Computed values

- AlCrIn2O6 in R3, No. 146: r²SCAN+U average electron effective mass 0.36 m₀
- Rb4PdAs2S8 in P-1: r²SCAN+rVV10 average electron effective mass 2.20 m₀
- iron(II) ultraphosphate in P-1, No. 2: r²SCAN+U average electron effective mass 0.61 m₀
- TlPrIn2I6 in R3: r²SCAN+rVV10 average electron effective mass 2.20 m₀
- N8Na4PdU3 in C2/m, No. 12: r2SCAN average electron effective mass 5.50 m₀
- HfO4Sr2 in I4_1/acd, No. 142: r2SCAN average electron effective mass 0.43 m₀
- Cu10Fe4S20Sn5Zn in I-42m, No. 121: r2SCAN average electron effective mass 0.62 m₀
- V7O13 in P1: r²SCAN+U average electron effective mass 6.60 m₀
- BrClTi in Pmn2_1, No. 31: r²SCAN+U+rVV10 average electron effective mass 6.10 m₀
- MgNaSb in P4/nmm, No. 129: r²SCAN+rVV10 average electron effective mass 0.45 m₀
- RbNbSi3O9 in P-6c2: r2SCAN average electron effective mass 3.40 m₀
- MgP2 in P4_32_12, No. 96: r2SCAN average electron effective mass 0.99 m₀
- ordered K1.5Li0.5HfS3 in C2/m, No. 12: r2SCAN average electron effective mass 0.85 m₀
- silver pyrotungstate in P-1, No. 2: r2SCAN average electron effective mass 1.10 m₀
- ZnMnS2 in R3m: r2SCAN average electron effective mass 2.10 m₀
- C16H15N3O6 in P1, No. 1: r²SCAN+rVV10 average electron effective mass 11.00 m₀